{"compound": "Co8GeSi7", "space_group": "Cm", "method": "MACE-MPA-0 (machine-learned potential)", "formation energy [eV/atom]": -0.49}
{"compound": "orthorhombic Fe3PdPt3Ni5", "space_group": "No. 47", "method": "MACE-MPA-0 (machine-learned potential)", "formation energy [eV/atom]": -0.13}